DFT results

AK13 gives Rb2K3AgO2Te in Pmm2 an ε∞ (isotropic average) of 2.794 and a zero-frequency electronic refractive index (directional average) of 1.671.
DFT (PBEsol) predicts that Li6SbAs in P-6m2 (1 + 1 superlattice) has an ε∞ (isotropic average) of 8.044 and a zero-frequency electronic refractive index (directional average) of 2.836.
DFT (PBEsol) gives Zn2Si2PAs3 in C2 (+2% biaxial strain in the (001) plane) (remark: doubtful) an ε∞ (isotropic average) of 12.70 and a zero-frequency electronic refractive index (directional average) of 3.564.
DFT (PBEsol) predicts that PbSi5C6 in Pmm2 (remark: doubtful) has an ε∞ (isotropic average) of 8.344 and a zero-frequency electronic refractive index (directional average) of 2.889.